CsSbTe2 (R3m) was studied in PBEsol+D3(BJ) (remark: doubtful: it includes the strain energy of another functional's geometry), where its energy of formation equals -0.48 eV/atom.
Within MS1, In2Ru (Fddd) is found to have an energy of formation of 0.02 eV/atom.
TaW3Se7Te (P3m1) was studied in HSE06+D3(BJ), where its density of states within about 0.4 eV of the Fermi level equals 0.182 states/eV per atom.
Within r2SCAN+D4, AlGaIn3P5 (R3m) is found to have a mean electron mass of 0.14 m_e.
Within MACE-MPA-0 (machine-learned potential), AlBa2Ca (P4/mmm) (remark: without LO-TO splitting) is found to have a top optical phonon of 159 cm-1.
NbIrSn (F-43m) (+1.6% biaxial strain in the (001) plane) was studied in optB86b-vdW, where its volume equals 20.2 Å³/atom.
IrSiY2 (Amm2) (-2% uniaxial strain along [001]) was studied in PET-OMat-S (machine-learned potential), where its lowest optical phonon at the zone centre (negative if imaginary) equals 92.29 cm⁻¹.
Within r²SCAN, Al2B3N5 (Imm2) (+1% biaxial strain in the (001) plane) is found to have a lattice constant a of 2.787 Å, a lattice constant b of 13.86 Å, a lattice constant c of 3.974 Å, a density of 3.385 g/cm³, a mean distance to the nearest neighbour of 1.645 Å and a shortest distance from Al to its first shell of neighbours of 1.829 Å.
Within B1WC, Br2ClCu2HgI (P1) is found to have a calculated band gap of 1.61 eV.
BaCa4Cd (P4/mmm) (+3% biaxial strain in the (001) plane) was studied in PET-OMAD-S (machine-learned potential), where its volume equals 39.2 Å³/atom.
Within HSE06, Ir2Si (P-62m) (remark: without LO-TO splitting) is found to have a top optical phonon of 454 cm-1.
Within r2SCAN+SOC, CdSe3TeZn3 (Cm) (+1.5% uniaxial strain along [001]) is found to have a calculated band gap of 0.67 eV.